Computed values

Co2NiTa (R-3m) by r2SCAN → states at Fermi level with spin-orbit coupling 0.45 per eV per atom, cohesive energy with spin-orbit coupling 5.52 eV/atom
F8RaSc2 (C2/m) by r2SCAN → distance to the next valence band 0.30 eV
C8H8O4F2 (P-1) by r2SCAN+rVV10 → elastic constant (C11) 31.7 GPa, elastic constant (C12) 14.1 GPa, elastic constant (C13) 13.3 GPa, elastic constant (C22) 40.1 GPa, elastic constant (C23) 7.0 GPa, elastic constant (C33) 23.1 GPa
Mn2O9Ra3Ru (R3m) by r2SCAN+U → field gradient Vzz (Ru) 17.4 ×10²¹ V/m², field gradient's asymmetry (Ru) 0.30, quadrupole coupling size (Ru) 193 MHz, highest NQR line (Ru) 57.0 MHz
Ga2Ir2La (P4/nmm) by r2SCAN → volume 19 Å³ per atom
BrRhSe (C2/m) by r2SCAN+rVV10 shifted to the HSE06 gap → refractive index at 589 nm (perpendicular to the bc plane) 3.48, refractive index at 589 nm (along c) 4.01, refractive index at 589 nm (along b) 4.01
Ni5O18Te3Zn4 (C2/c) by r2SCAN+U → energy above hull 6 meV/atom, density 6.20 g/cm³, formation energy with spin-orbit coupling -1.382 eV/atom
O7Si2SrZr (C2) by r2SCAN → mean electron effective mass 3.90 electron masses